{"formula": "diamond cubic silicon", "case": "Ag_Si, charge -1, spin 1, about C3v symmetry, nucleus: Si with 4 Si at 2.36 Å, 5.94 Å from the atom with the most spin, mean of 6 alike", "xc": "DD-PBE0 on HSE06 geometries", "remark": "the ground state is unsure; the isotropic part lacks core polarization", "isotropic part of the ²⁹Si hyperfine tensor [MHz]": -12.7, "²⁹Si anisotropic HFCC A_aniso (A∥ = A_iso + 2A_aniso) [MHz]": -2.17}